Calculated properties

[r²SCAN+rVV10] GePuRbSe₃ (P2₁/m): hole effective mass along b = 2.2 m_0, effective mass of holes in the [101] direction = 11 m_0